Computed values

double perovskite Sr₂FeIrO₆ (C2/m, No. 12) / r2SCAN+U / magnetization 0.67 T / spin polarisation P(EF) -100 %